Compound  Space group  System  Theory  Remark  Result
rhombohedral yttrium oxyfluoride  R-3m  cadmium dopant on an yttrium site  r2SCAN  -  on-site magnetic moment of Cd in the -4 charge state, integrated over the PAW sphere 0.02 μ_B
ceria (CeO2)  Fm-3m  cadmium dopant on a cerium site  r2SCAN  this charge state isn't settled  on-site magnetic moment of Cd in the +3 charge state, integrated over the PAW sphere 0.05 μ_B; on-site magnetic moment of Cd in the +1 charge state, integrated over the PAW sphere 0.00 μ_B
anosovite-type tantalum(V) nitride  -  cadmium dopant on a tantalum site, 8f Wyckoff site, 6 N neighbours, mean distance 2.09 Å  r2SCAN  this charge state isn't settled  on-site magnetic moment of Cd in the 0 charge state, integrated over the PAW sphere 0.00 μ_B